Calculated properties

## Cs$_2$RbPuBr$_6$ [#14]
r²SCAN+U results
net magnetic moment μ: 0.50 μ_B/atom

## Fe$_3$PtP$_4$ [#6]
r2SCAN results
net magnetic moment μ: 0.06 μ_B/atom